{"compound": "PbI₂(0001) [4H polytype] grown on Sb₂S₃(100)", "method": "r²SCAN+rVV10", "ideal work of separation [J m-2]": 0.179, "minimum atom–atom distance between film and substrate [Å]": 3.74, "potential step due to the interface dipole [eV]": -0.0716}
{"compound": "Pt(100) grown on GeSe(100)", "method": "r²SCAN+rVV10", "minimum atom–atom distance between film and substrate [Å]": 2.35, "potential step due to the interface dipole [eV]": 1.56}
{"compound": "Fm-3m Li2Se(111) on I4/mcm KInTe2(100)", "method": "r²SCAN+rVV10 with HSE06 band edges", "VBM of Li₂Se relative to KInTe₂ [eV]": 0.604, "CBM of Li₂Se relative to KInTe₂ [eV]": 2.67}
{"compound": "SnS(100) grown on RbLuS₂(101̄4)", "method": "r²SCAN+rVV10", "ideal work of separation [J m-2]": 0.463, "minimum atom–atom distance between film and substrate [Å]": 2.83, "potential step due to the interface dipole [eV]": 0.709}
{"compound": "Pt(110) grown on LaFeO₃(100)", "method": "r²SCAN+rVV10", "minimum atom–atom distance between film and substrate [Å]": 1.97, "potential step due to the interface dipole [eV]": 0.439}
{"compound": "β-Al0.5In0.25Ga1.25O3/β-(Al0.375Ga0.625)2O3 heterojunction (substrate: β-(Al0.375Ga0.625)2O3(010))", "method": "a dielectric-dependent hybrid with spin–orbit coupling", "CBM of β-(Al0.375Ga0.625)2O3 relative to β-Al0.5In0.25Ga1.25O3 [eV]": 0.623, "theoretical band gap E_g of β-Al₀.₅In₀.₂₅Ga₁.₂₅O₃ [eV]": 5.24, "theoretical band gap E_g of β-(Al0.375Ga0.625)2O3 [eV]": 5.97}
{"compound": "4H SiC(11-20) on Cmcm Ta3N5(110)", "method": "r²SCAN+rVV10", "ideal work of separation [J m-2]": 2.23, "minimum atom–atom distance between film and substrate [Å]": 1.77, "potential step due to the interface dipole [eV]": 1.23}
{"compound": "Hf(0001) coating on wurtzite-type BeO(101̄0)", "method": "r²SCAN+rVV10 with HSE06 band edges", "electron Schottky barrier [eV]": 4.62}
{"compound": "Fm-3m VH2(111) on P63/mmc Li3As(10-10)", "method": "r²SCAN+rVV10 with HSE06 band edges", "remark": "this method failed a lab check: a barrier's change between two metals on one substrate", "electron Schottky barrier [eV]": 0.263, "hole Schottky barrier [eV]": 0.818}
{"compound": "Na(110) on top of AlN(112̄0)", "method": "r²SCAN+rVV10 with HSE06 band edges", "remark": "this method failed a lab check: a barrier's change between two metals on one substrate", "electron Schottky barrier [eV]": 2.26, "hole Schottky barrier [eV]": 3.38}
{"compound": "Ni₃B(010) grown on rhombohedral CuAlO₂(011̄2)", "method": "r²SCAN+rVV10", "remark": "this method failed a lab check: work of separation", "ideal work of separation [J m-2]": 1.76}
{"compound": "TlSe(110)/TlInSe₂(110) heterostructure", "method": "r²SCAN+rVV10 with HSE06 band edges", "VBM of TlSe relative to TlInSe₂ [eV]": 0.197, "CBM of TlSe relative to TlInSe₂ [eV]": -0.229}